DFT-PBEsol gives the TaV3C (212) surface (space group #62) a surface energy per unit area of 3.17 J/m2.